DFT results

formula & case & method & remark & thermochemical threshold energy at 0 K [eV] \\
\hline
gas-phase ion-pair formation e⁻ + AlH(NEt2) → AlH⁻ + NEt2⁺ (rearranged) + e⁻ & - & B2GP-PLYP-D3(BJ)//ωB97X-D3(BJ) & not checked against measurements & 7.45 \\
electron-attachment-induced fragmentation of vapor-phase SiH$_{3}$(SH) into SiH$_{2}$(SH)⁻ and neutral H & - & B2GP-PLYP-D3(BJ)//ωB97X-D3(BJ) & not checked against measurements & 2.12 \\
the gas-phase dissociative electron attachment e⁻ + SnCl3(dmae) → SnCl2(dmae)⁻ + Cl & dmae: 2-dimethylaminoethoxo & PBE0-D3(BJ)//ωB97X-D3(BJ) & not checked against measurements & 0.59 \\
electron-attachment-induced cleavage of vapor-phase RhH(PF$_{3}$)$_{4}$ into neutral Rh(PF$_{3}$)$_{4}$ and the atomic hydrogen anion & - & PBE0-D3(BJ)//ωB97X-D3(BJ) & not checked against measurements & 2.51 \\
the gas-phase dissociative ionization e⁻ + CF2BrI → CF2Br⁺ + I + 2 e⁻ & - & r2SCAN-D4//ωB97X-D3(BJ) & - & 10.36 \\
gas-phase electron-impact dissociative ionization e + RhBr$_{2}$ → RhBr⁺ + Br + 2e & - & B2GP-PLYP-D3(BJ)//ωB97X-D3(BJ) & not checked against measurements; includes a large, rough spin-orbit shift & 11.16 \\
gas-phase electron-impact dissociative ionization e + RuOBr$_{3}$ → RuOBr$_{2}$⁺ + Br + 2e & - & B2GP-PLYP-D3(BJ)//ωB97X-D3(BJ) & not checked against measurements; spin-contaminated & 11.42 \\
electron-attachment-induced fragmentation of vapor-phase BFI into BI⁻ and neutral F & - & B2GP-PLYP-D3(BJ)//ωB97X-D3(BJ) & not checked against measurements & 5.14 \\
gas-phase electron-impact dissociative ionization e + AlH$_{2}$(SH) → AlH(SH)⁺ + H + 2e & - & r2SCAN-D4//ωB97X-D3(BJ) & not checked against measurements & 10.67 \\
dissociative electron capture by gaseous AlCl(NCO) to form the AlCl⁻ anion and neutral NCO & - & B2GP-PLYP-D3(BJ)//ωB97X-D3(BJ) & not checked against measurements & 3.20 \\
gas-phase dissociative ionization e⁻ + PhNHMe → C6H6N (SMILES [NH]c1ccccc1) + CH3⁺ + 2 e⁻ & parent molecule: N-methylaniline & CCSD(T)//ωB97X-D3(BJ) & - & 12.87 \\
the gas-phase dissociative electron attachment e⁻ + HfCl2(OH)2 → HfCl2(OH) + OH⁻ & - & CCSD(T)//ωB97X-D3(BJ) & not checked against measurements & 3.98 \\
gas-phase dissociative electron attachment e⁻ + LuMe3 → LuMe2⁻ + CH3 & - & r2SCAN-D4//ωB97X-D3(BJ) & not checked against measurements & 1.83 \\
gas-phase dissociative electron attachment e⁻ + Si(nPr)Cl3 → Si(nPr)Cl2 + Cl⁻ & - & ωB97M-V//ωB97X-D3(BJ) & not checked against measurements & 1.30 \\
the gas-phase ion-pair formation e⁻ + SiCl4 → SiCl3⁺ + Cl⁻ + e⁻ & - & PBE0-D3(BJ)//ωB97X-D3(BJ) & not checked against measurements & 8.98 \\
the gas-phase dissociative electron attachment e⁻ + ZnEt(OtBu) → Zn(OtBu) + C2H5⁻ & - & PBE0-D3(BJ)//ωB97X-D3(BJ) & not checked against measurements & 3.23 \\
the gas-phase dissociative electron attachment e⁻ + ZnEt(nPr) → Zn(nPr) + C2H5⁻ & - & ωB97M-V//ωB97X-D3(BJ) & not checked against measurements & 3.06 \\
the gas-phase dissociative electron attachment e⁻ + CF3SO3H → CF2SO2OH + F⁻ & parent molecule: trifluoromethanesulfonic acid & CCSD(T)//ωB97X-D3(BJ) & not checked against measurements & 1.90 \\
gas-phase ion-pair formation e⁻ + Ti(OEt)4 → Ti(OEt)3⁺ + OEt⁻ + e⁻ & - & ωB97M-V//ωB97X-D3(BJ) & not checked against measurements & 8.89 \\
gas-phase reaction e + SbH$_{2}$(SiH$_{3}$) → SbH(SiH$_{3}$)⁺ + H + 2e with rearrangement of the fragment ion & - & CCSD(T)//ωB97X-D3(BJ) & not checked against measurements & 10.89 \\
gas-phase dissociative electron attachment e⁻ + AsH2Et → AsH2⁻ + C2H5 & - & CCSD(T)//ωB97X-D3(BJ) & not checked against measurements & 1.32 \\
the gas-phase dissociative electron attachment e⁻ + GaMe(CF3) → Ga(CF3) + CH3⁻ & - & r2SCAN-D4//ωB97X-D3(BJ) & not checked against measurements & 1.50 \\
the gas-phase ion-pair formation e⁻ + Ni(EtCp) → Ni⁺ + EtCp⁻ + e⁻ & - & PBE0-D3(BJ)//ωB97X-D3(BJ) & not checked against measurements & 8.78 \\
dissociative electron capture by gaseous MoO(NH$_{2}$) to form the MoO⁻ anion and neutral NH$_{2}$ & - & PBE0-D3(BJ)//ωB97X-D3(BJ) & not checked against measurements; a ground state's spin is unsure & 2.99 \\
the gas-phase dissociative ionization e⁻ + WOF4(NHMe2) → WOF3(NHMe2) + F⁺ + 2 e⁻ & - & PBE0-D3(BJ)//ωB97X-D3(BJ) & not checked against measurements & 22.29 \\
gas-phase dissociative ionization e⁻ + AlMe2(OSiMe3) → AlMe2 + OSiMe3⁺ (rearranged) + 2 e⁻ & - & ωB97M-V//ωB97X-D3(BJ) & not checked against measurements & 11.88 \\
the gas-phase ion-pair formation e⁻ + SnMe2Br2 → SnMeBr2⁻ + CH3⁺ + e⁻ & - & PBE0-D3(BJ)//ωB97X-D3(BJ) & not checked against measurements & 9.67 \\
gas-phase ion-pair formation e⁻ + La(vinyl)Cl2 → La(vinyl)Cl⁺ + Cl⁻ + e⁻ & - & ωB97M-V//ωB97X-D3(BJ) & not checked against measurements & 7.15 \\
I⁻ + Ru channel in DEA to gaseous RuI & - & r2SCAN-D4//ωB97X-D3(BJ) & not checked against measurements; an atom's spin-orbit lowering may be too small & -0.35 \\
the gas-phase dissociative ionization e⁻ + Ta(iPr)F4 → Ta(iPr)F3⁺ (rearranged) + F + 2 e⁻ & - & PBE0-D3(BJ)//ωB97X-D3(BJ) & not checked against measurements & 12.57 \\
gas-phase dissociative ionization e⁻ + ZnCl2(NCMe) → ZnCl(NCMe)⁺ + Cl + 2 e⁻ & NCMe: acetonitrile & PBE0-D3(BJ)//ωB97X-D3(BJ) & not checked against measurements & 10.33 \\
capture of a free electron by vapor-phase AlCl₂(NiPr₂) with dissociation to AlCl₂⁻ + NiPr₂ & - & B2GP-PLYP-D3(BJ)//ωB97X-D3(BJ) & not checked against measurements & 1.72 \\